isolated neutral Al–Ge diatomic system, pair potential normalized to the Coulomb repulsion of the bare nuclei, lowest electronic state obtained / scalar-relativistic r2SCAN (remark: not checked against measurements) / interatomic screening function at 1.1 Å separation 0.00798 / interatomic screening function at 1.2 Å separation 0.00591 / interatomic screening function at 1.3 Å separation 0.00431 / interatomic screening function at 1.4 Å separation 0.00306 / interatomic screening function at 1.5 Å separation 0.00207 / interatomic screening function at 1.6 Å separation 0.00129
isolated neutral O–Cu diatomic system, pair potential normalized to the Coulomb repulsion of the bare nuclei, lowest electronic state obtained / scalar-relativistic r2SCAN (remark: not checked against measurements) / interatomic screening function at 0.4 Å separation 0.108 / interatomic screening function at 0.45 Å separation 0.0842 / interatomic screening function at 0.5 Å separation 0.0661 / interatomic screening function at 0.6 Å separation 0.0419 / interatomic screening function at 0.7 Å separation 0.0275 / interatomic screening function at 0.8 Å separation 0.0183
an isolated pair of neutral Se and Ag atoms, lowest electronic state found, the interaction energy over the bare nuclei's repulsion / scalar-relativistic r2SCAN (remark: not checked against measurements) / interatomic screening function at 2.2 Å separation -0.000198
isolated neutral V–Tl diatomic system, pair potential normalized to the Coulomb repulsion of the bare nuclei, lowest electronic state obtained / scalar-relativistic r2SCAN (remark: not checked against measurements) / interatomic screening function at 0.3 Å separation 0.116 / interatomic screening function at 0.35 Å separation 0.0902 / interatomic screening function at 0.4 Å separation 0.0704 / interatomic screening function at 0.45 Å separation 0.0559 / interatomic screening function at 0.5 Å separation 0.0452 / interatomic screening function at 0.6 Å separation 0.0300
isolated neutral As–Hf diatomic system, pair potential normalized to the Coulomb repulsion of the bare nuclei, lowest electronic state obtained / scalar-relativistic r2SCAN (remark: not checked against measurements) / interatomic screening function at 0.35 Å separation 0.0842 / interatomic screening function at 0.4 Å separation 0.0651 / interatomic screening function at 0.45 Å separation 0.0514 / interatomic screening function at 0.5 Å separation 0.0410 / interatomic screening function at 0.6 Å separation 0.0262 / interatomic screening function at 0.7 Å separation 0.0167
isolated neutral Si–P diatomic system, pair potential normalized to the Coulomb repulsion of the bare nuclei, lowest electronic state obtained / scalar-relativistic r2SCAN (remark: not checked against measurements) / interatomic screening function at 0.4 Å separation 0.136 / interatomic screening function at 0.45 Å separation 0.116 / interatomic screening function at 0.5 Å separation 0.0949 / interatomic screening function at 0.6 Å separation 0.0644 / interatomic screening function at 0.7 Å separation 0.0454 / interatomic screening function at 0.8 Å separation 0.0332
isolated neutral Li–Cd diatomic system, pair potential normalized to the Coulomb repulsion of the bare nuclei, lowest electronic state obtained / scalar-relativistic r2SCAN (remark: not checked against measurements) / interatomic screening function at 1.4 Å separation 0.00500 / interatomic screening function at 1.5 Å separation 0.00388 / interatomic screening function at 1.6 Å separation 0.00302 / interatomic screening function at 1.8 Å separation 0.00183 / interatomic screening function at 2 Å separation 0.000975 / interatomic screening function at 2.2 Å separation 0.000375
an isolated pair of neutral Al and Ar atoms, lowest electronic state found, the interaction energy over the bare nuclei's repulsion / scalar-relativistic r2SCAN (remark: not checked against measurements) / interatomic screening function at 0.4 Å separation 0.135 / interatomic screening function at 0.45 Å separation 0.110 / interatomic screening function at 0.5 Å separation 0.0907 / interatomic screening function at 0.6 Å separation 0.0634 / interatomic screening function at 0.7 Å separation 0.0467 / interatomic screening function at 0.8 Å separation 0.0360
isolated neutral Ni–Ru diatomic system, pair potential normalized to the Coulomb repulsion of the bare nuclei, lowest electronic state obtained / scalar-relativistic r2SCAN (remark: not checked against measurements) / interatomic screening function at 1.3 Å separation 0.00167 / interatomic screening function at 1.4 Å separation 0.00101 / interatomic screening function at 1.5 Å separation 0.000572 / interatomic screening function at 1.6 Å separation 0.000253 / interatomic screening function at 1.8 Å separation -0.000124 / interatomic screening function at 2 Å separation -0.000274
an isolated pair of neutral N atoms, lowest electronic state found, the interaction energy over the bare nuclei's repulsion / scalar-relativistic r2SCAN (remark: not checked against measurements) / interatomic screening function at 0.6 Å separation 0.0540 / interatomic screening function at 0.7 Å separation 0.0240 / interatomic screening function at 0.8 Å separation 0.00500 / interatomic screening function at 0.9 Å separation -0.00633 / interatomic screening function at 1 Å separation -0.0124
an isolated pair of neutral He and Mg atoms, lowest electronic state found, the interaction energy over the bare nuclei's repulsion / scalar-relativistic r2SCAN (remark: not checked against measurements) / interatomic screening function at 0.6 Å separation 0.110 / interatomic screening function at 0.7 Å separation 0.0823 / interatomic screening function at 0.8 Å separation 0.0601 / interatomic screening function at 0.9 Å separation 0.0435 / interatomic screening function at 1 Å separation 0.0317 / interatomic screening function at 1.1 Å separation 0.0233
single gas-phase pair of neutral Ir atoms, pair potential normalized to the Coulomb repulsion of the bare nuclei, lowest electronic state obtained / scalar-relativistic r2SCAN (remark: not checked against measurements) / interatomic screening function at 1 Å separation 0.00360
isolated neutral B–Sb diatomic system, pair potential normalized to the Coulomb repulsion of the bare nuclei, lowest electronic state obtained / scalar-relativistic r2SCAN (remark: not checked against measurements) / interatomic screening function at 0.125 Å separation 0.394 / interatomic screening function at 0.15 Å separation 0.345 / interatomic screening function at 0.2 Å separation 0.270 / interatomic screening function at 0.25 Å separation 0.212 / interatomic screening function at 0.3 Å separation 0.167 / interatomic screening function at 0.35 Å separation 0.135
isolated neutral H–Al diatomic system, pair potential normalized to the Coulomb repulsion of the bare nuclei, lowest electronic state obtained / scalar-relativistic r2SCAN (remark: not checked against measurements) / interatomic screening function at 1.2 Å separation -0.00609 / interatomic screening function at 1.3 Å separation -0.0135
isolated neutral Sb–Bi diatomic system, pair potential normalized to the Coulomb repulsion of the bare nuclei, lowest electronic state obtained / scalar-relativistic r2SCAN (remark: not checked against measurements) / interatomic screening function at 0.4 Å separation 0.0597 / interatomic screening function at 0.45 Å separation 0.0472 / interatomic screening function at 0.5 Å separation 0.0383 / interatomic screening function at 0.6 Å separation 0.0259 / interatomic screening function at 0.7 Å separation 0.0177 / interatomic screening function at 0.8 Å separation 0.0123
isolated neutral Sn–Pt diatomic system, pair potential normalized to the Coulomb repulsion of the bare nuclei, lowest electronic state obtained / scalar-relativistic r2SCAN (remark: not checked against measurements) / interatomic screening function at 0.4 Å separation 0.0604 / interatomic screening function at 0.45 Å separation 0.0473 / interatomic screening function at 0.5 Å separation 0.0378 / interatomic screening function at 0.6 Å separation 0.0252 / interatomic screening function at 0.7 Å separation 0.0169 / interatomic screening function at 0.8 Å separation 0.0114
isolated neutral P–W diatomic system, pair potential normalized to the Coulomb repulsion of the bare nuclei, lowest electronic state obtained / scalar-relativistic r2SCAN (remark: not checked against measurements; lacks spin-orbit coupling, which matters here) / interatomic screening function at 0.9 Å separation 0.0109 / interatomic screening function at 1 Å separation 0.00757 / interatomic screening function at 1.1 Å separation 0.00527 / interatomic screening function at 1.2 Å separation 0.00367 / interatomic screening function at 1.3 Å separation 0.00248 / interatomic screening function at 1.4 Å separation 0.00160
isolated neutral N–Ge diatomic system, pair potential normalized to the Coulomb repulsion of the bare nuclei, lowest electronic state obtained / scalar-relativistic r2SCAN (remark: not checked against measurements) / interatomic screening function at 0.9 Å separation 0.0151 / interatomic screening function at 1 Å separation 0.00954 / interatomic screening function at 1.1 Å separation 0.00545 / interatomic screening function at 1.2 Å separation 0.00255 / interatomic screening function at 1.3 Å separation 0.000592 / interatomic screening function at 1.4 Å separation -0.000670
an isolated pair of neutral F and Na atoms, lowest electronic state found, the interaction energy over the bare nuclei's repulsion / scalar-relativistic r2SCAN (remark: not checked against measurements) / interatomic screening function at 0.35 Å separation 0.177 / interatomic screening function at 0.4 Å separation 0.142 / interatomic screening function at 0.45 Å separation 0.114 / interatomic screening function at 0.5 Å separation 0.0917 / interatomic screening function at 0.6 Å separation 0.0615 / interatomic screening function at 0.7 Å separation 0.0435
isolated neutral Ne–Au diatomic system, pair potential normalized to the Coulomb repulsion of the bare nuclei, lowest electronic state obtained / scalar-relativistic r2SCAN (remark: not checked against measurements) / interatomic screening function at 2 Å separation 0.000206 / interatomic screening function at 2.2 Å separation 0.000105 / interatomic screening function at 2.4 Å separation 5.12e-05 / interatomic screening function at 2.6 Å separation 2.24e-05 / interatomic screening function at 2.8 Å separation 7.23e-06
an isolated pair of neutral Be and Ni atoms, lowest electronic state found, the interaction energy over the bare nuclei's repulsion / scalar-relativistic r2SCAN (remark: not checked against measurements) / interatomic screening function at 0.8 Å separation 0.0213 / interatomic screening function at 0.9 Å separation 0.0136 / interatomic screening function at 1 Å separation 0.00867 / interatomic screening function at 1.1 Å separation 0.00536 / interatomic screening function at 1.2 Å separation 0.00305 / interatomic screening function at 1.3 Å separation 0.00138
an isolated pair of neutral Ne and Ta atoms, lowest electronic state found, the interaction energy over the bare nuclei's repulsion / scalar-relativistic r2SCAN (remark: not checked against measurements; lacks spin-orbit coupling, which matters here) / interatomic screening function at 0.8 Å separation 0.0147 / interatomic screening function at 0.9 Å separation 0.0102 / interatomic screening function at 1 Å separation 0.00725 / interatomic screening function at 1.1 Å separation 0.00515 / interatomic screening function at 1.2 Å separation 0.00365 / interatomic screening function at 1.3 Å separation 0.00257
isolated neutral Sr–La diatomic system, pair potential normalized to the Coulomb repulsion of the bare nuclei, lowest electronic state obtained / scalar-relativistic r2SCAN (remark: not checked against measurements; r2SCAN's free La atom has a configuration that isn't the lowest in CCSD(T)) / interatomic screening function at 3 Å separation -5.01e-05
an isolated pair of neutral Fe and Pb atoms, lowest electronic state found, the interaction energy over the bare nuclei's repulsion / scalar-relativistic r2SCAN (remark: not checked against measurements; lacks spin-orbit coupling, which matters here) / interatomic screening function at 1 Å separation 0.00617 / interatomic screening function at 1.1 Å separation 0.00443 / interatomic screening function at 1.2 Å separation 0.00316 / interatomic screening function at 1.3 Å separation 0.00223 / interatomic screening function at 1.4 Å separation 0.00156 / interatomic screening function at 1.5 Å separation 0.00106
isolated neutral Ti–In diatomic system, pair potential normalized to the Coulomb repulsion of the bare nuclei, lowest electronic state obtained / scalar-relativistic r2SCAN (remark: not checked against measurements) / interatomic screening function at 0.25 Å separation 0.177 / interatomic screening function at 0.3 Å separation 0.138 / interatomic screening function at 0.35 Å separation 0.109 / interatomic screening function at 0.4 Å separation 0.0871 / interatomic screening function at 0.45 Å separation 0.0708 / interatomic screening function at 0.5 Å separation 0.0585
isolated neutral F–Co diatomic system, pair potential normalized to the Coulomb repulsion of the bare nuclei, lowest electronic state obtained / scalar-relativistic r2SCAN (remark: not checked against measurements; r2SCAN's free Co atom has a configuration that isn't the lowest in CCSD(T)) / interatomic screening function at 0.7 Å separation 0.0278 / interatomic screening function at 0.8 Å separation 0.0188 / interatomic screening function at 0.9 Å separation 0.0125 / interatomic screening function at 1 Å separation 0.00774 / interatomic screening function at 1.1 Å separation 0.00429 / interatomic screening function at 1.2 Å separation 0.00187
isolated neutral B–Ni diatomic system, pair potential normalized to the Coulomb repulsion of the bare nuclei, lowest electronic state obtained / scalar-relativistic r2SCAN (remark: not checked against measurements) / interatomic screening function at 0.35 Å separation 0.137 / interatomic screening function at 0.4 Å separation 0.112 / interatomic screening function at 0.45 Å separation 0.0918 / interatomic screening function at 0.5 Å separation 0.0748 / interatomic screening function at 0.6 Å separation 0.0482 / interatomic screening function at 0.7 Å separation 0.0300
an isolated pair of neutral Ge and Ba atoms, lowest electronic state found, the interaction energy over the bare nuclei's repulsion / scalar-relativistic r2SCAN (remark: not checked against measurements) / interatomic screening function at 0.3 Å separation 0.121 / interatomic screening function at 0.35 Å separation 0.0960 / interatomic screening function at 0.4 Å separation 0.0762 / interatomic screening function at 0.45 Å separation 0.0602 / interatomic screening function at 0.5 Å separation 0.0486 / interatomic screening function at 0.6 Å separation 0.0329
an isolated pair of neutral S and Tl atoms, lowest electronic state found, the interaction energy over the bare nuclei's repulsion / scalar-relativistic r2SCAN (remark: not checked against measurements; lacks spin-orbit coupling, which matters here) / interatomic screening function at 1 Å separation 0.00788 / interatomic screening function at 1.1 Å separation 0.00557 / interatomic screening function at 1.2 Å separation 0.00394 / interatomic screening function at 1.3 Å separation 0.00276 / interatomic screening function at 1.4 Å separation 0.00189 / interatomic screening function at 1.5 Å separation 0.00123
an isolated pair of neutral Li and Si atoms, lowest electronic state found, the interaction energy over the bare nuclei's repulsion / scalar-relativistic r2SCAN (remark: not checked against measurements) / interatomic screening function at 2 Å separation -0.00504
isolated neutral Y–Pb diatomic system, pair potential normalized to the Coulomb repulsion of the bare nuclei, lowest electronic state obtained / scalar-relativistic r2SCAN (remark: not checked against measurements; lacks spin-orbit coupling, which matters here) / interatomic screening function at 1.8 Å separation 0.000476 / interatomic screening function at 2 Å separation 0.000203 / interatomic screening function at 2.2 Å separation 5.08e-05 / interatomic screening function at 2.4 Å separation -3.19e-05 / interatomic screening function at 2.6 Å separation -8.56e-05
an isolated pair of neutral Co and La atoms, lowest electronic state found, the interaction energy over the bare nuclei's repulsion / scalar-relativistic r2SCAN (remark: not checked against measurements; r2SCAN's free Co atom has a configuration that isn't the lowest in CCSD(T); r2SCAN's free La atom has a configuration that isn't the lowest in CCSD(T)) / interatomic screening function at 1.6 Å separation 4.49e-05 / interatomic screening function at 1.8 Å separation -0.000257 / interatomic screening function at 2 Å separation -0.000340